Simulation summary

compound & system & theory & remark & work function change upon coating [eV] \\
\hline
clean Mo(110) & ordered monolayer of the thiol C11H24OS (R-SH → RS* + ½ H2, R = 11-hydroxyundecyl), Γ = 3.58 molecules nm⁻², 1/cell & r2SCAN+rVV10 on rev-vdW-DF2 geometries & this kind of calculation missed its lab check; such changes were mostly too negative & -1.43 \\